Computed values

At the DD-PBE0 level, H interstitial in an amorphous Sn-Zn mixed oxide (Sn:Zn = 1:2 by moles of metal) (remark: a learned potential made the glass; not checked against measurements; some of its traps are shallow in r2SCAN, and may ionise in a larger cell) shows an inter-sample standard deviation of the +1/-1 thermodynamic charge transition level, between the lowest-energy sites of each charge state of 0.21 eV.